Calculated properties

| crystal | space group | functional | result |
|---|---|---|---|
| zirconia(111) (Fm3̄m)/HgCdO₂(100) (C2/m) | - | r2SCAN+rVV10 with HSE06 band edges | valence band offset of ZrO₂ with respect to HgCdO₂ -0.802 eV; conduction band offset of ZrO₂ with respect to HgCdO₂ 2.34 eV |
| Imma SiB3(110) on Pnma CaSnO3(010) | - | r2SCAN+rVV10 with HSE06 band edges | valence band offset of SiB₃ with respect to CaSnO₃ 2.05 eV; conduction band offset of SiB₃ with respect to CaSnO₃ 0.0300 eV |
| titanium dioxide (112) (I4₁/amd) grown on Cu₂HgGeS₄(001) (I4̄2m) | - | r2SCAN+rVV10 | ideal work of separation (W_sep) 0.424 J m-2; minimum interfacial distance 2.11 Å; interface dipole 0.402 eV |
| W₉Nb | Cmmm | r²SCAN | mass density 18.05 g/cm^3; energy relative to competing phases 5 meV per atom; atomization energy per atom 7.84 eV per atom; density of states at the Fermi level 0.37 per eV per atom |